DFT results

| Compound | Symmetry | Case | Method | Remark | Resonance frequency for phonon scattering [THz] |
|---|---|---|---|---|---|
| 4H-silicon carbide | P63mc, No. 186 | point defect Ag_Si, 4H crystal, h site of the Si sublattice, uncharged defect, spin 2S = 3 | PBEsol (partly with r2SCAN force constants) + T-matrix | not checked against measurements; leaves out scattering by the defect's spin or reorientation; from a small supercell, whose images affect the defect strongly | 3.6 |